Compound & Symmetry & Case & measured & Functional & Result \\
\hline
BrCuSe$_3$Y$_2$ & P3m1 & - & - & r2SCAN+rVV10 & calculated density 5.12 g cm⁻³; decomposition energy ΔE$_d$ (compound minus competing phases) 67 meV/atom; cohesive energy 4.88 eV per atom \\
AlNa$_3$P$_2$ & Ibam & - & density = 1.94 g/cm³ (orthorhombic, calculated from X-ray cell) & LAK & calculated density 1.98 g cm⁻³; decomposition energy ΔE$_d$ (compound minus competing phases) -69 meV/atom \\
C$_5$HfTa$_2$W$_2$ & P3m1 & - & - & r²SCAN & calculated density 14.60 g cm⁻³; decomposition energy ΔE$_d$ (compound minus competing phases) 73 meV/atom; cohesive energy 8.14 eV per atom; DOS at the Fermi level 0.14 per eV per atom \\
Ba$_2$S$_6$Th & I4$_1$/amd & - & - & r2SCAN+rVV10 & calculated density 4.91 g cm⁻³; decomposition energy ΔE$_d$ (compound minus competing phases) 19 meV/atom; cohesive energy 5.19 eV per atom \\
Li3PS4 & P-43m & - & - & r²SCAN & calculated density 1.91 g cm⁻³; decomposition energy ΔE$_d$ (compound minus competing phases) 59 meV/atom; cohesive energy 3.51 eV per atom \\
F$_4$Pd & I4/mmm & - & - & r²SCAN & calculated density 4.82 g cm⁻³; decomposition energy ΔE$_d$ (compound minus competing phases) 151 meV/atom; cohesive energy 2.73 eV per atom; DOS at the Fermi level 0.73 per eV per atom \\
Be$_3$Bi$_4$O$_3$ & P321 & - & - & r2SCAN+rVV10 & calculated density 6.72 g cm⁻³; cohesive energy 4.69 eV per atom; DOS at the Fermi level 0.027 per eV per atom \\
AgF$_3$ & C2/c & spin-unpolarized & - & r²SCAN & calculated density 4.79 g cm⁻³; cohesive energy 2.53 eV per atom \\